Crystal, Symmetry, Method, Remark, Stabilization energy due to electron self-trapping [eV]
BiScO4, P2/c, r²SCAN, no self-trapped carrier was found, 0.00